DFT results

Calculations on the reaction [C2H4S2]H* + Hf(NMe2)4 → [C2H4S2]Hf(NMe2)3* + HNMe2 (Hf(NMe2)4 = tetrakis(dimethylamido)hafnium) at a full inhibitor layer of 1,2-ethanedithiol (bound by ethanedithiol + OH* → C2H5S2* + H2O; 3.3 per nm²), less one molecule per cell, on amorphous HfO2 with 6.7×10¹⁴ OH/cm² (1.19 nm² cell) with ωB97M-V//r²SCAN+rVV10 (remark: not checked against measurements; one patch of a glass that a learned potential made) yield a transition-state energy (relative to the separated reactants) of -0.73 eV, a reaction energy (from the separated reactants to the adsorbed products) of -1.64 eV and a reaction energy (from the separated reactants to the separated products) of -0.88 eV. With transition-state theory on rev-vdW-DF2//r²SCAN+rVV10, we obtain for the reaction N-H* + HfCp(NMe2)3 → N-Hf(C5H5)(NMe2)2* + HNMe2 (HfCp(NMe2)3 = (cyclopentadienyl)tris(dimethylamido)hafnium) on α-cristobalite SiO2(101) with 4.9 NH2 per nm² (1.63 nm² cell, gas at 10 Pa) (remark: this method missed its lab check on sticking probabilities; the slab has a lower form; the surface is metastable, as it has a lower form) a Arrhenius activation energy of the reaction from the adsorbed state (250 °C) of 0.50 eV, a log10 of the rate constant of the reaction from the adsorbed state in s⁻¹ (250 °C) of 5.9, a log10 of the reverse rate constant in s⁻¹ (250 °C) of 10.2 and a log10 of the reaction probability per collision (250 °C) of -6.6. Calculations on tricarbonyl(cycloheptatriene)molybdenum adsorbed on a full inhibitor layer of ethanol (bound by EtOH → C2H5O* + ½ H2; 6.7 per nm²) on TiN (100), bare (1.78 nm² cell) with transition-state theory on optB88-vdW//r²SCAN+rVV10 (remark: not checked against measurements; its electronic state is in doubt; with estimated vibrations) yield a log10 of the rate constant of molecular desorption in s⁻¹ (150 °C) of 11.8 and a log10 of the rate constant of molecular desorption in s⁻¹ (250 °C) of 13.0. With transition-state theory on r²SCAN+rVV10, we obtain for SiH3(NSi2H6) adsorbed on a full inhibitor layer of aniline (bound by aniline → C6H6N* + ½ H2; 2.7 per nm²) on bare W(110) (1.48 nm² cell) (remark: not checked against measurements; it binds more strongly between the inhibitors; with estimated vibrations) a Arrhenius activation energy of molecular desorption (250 °C) of 0.54 eV, a log10 of the prefactor of molecular desorption in s⁻¹ (250 °C) of 16.1, a log10 of the rate constant of molecular desorption in s⁻¹ (150 °C) of 9.7, a log10 of the rate constant of molecular desorption in s⁻¹ (250 °C) of 10.9 and a log10 of the rate constant of molecular desorption in s⁻¹ (350 °C) of 11.7.